Calculated properties

gaseous IrF5⁻, doublet, anion of: iridium pentafluoride
functional: ωB97X-D3(BJ)
shortest Ir-F distance (center to ligand): 1.893 Å
longest Ir-F distance (center to ligand): 1.916 Å
smallest F-Ir-F angle: 90 degrees
largest F-Ir-F angle: 175 degrees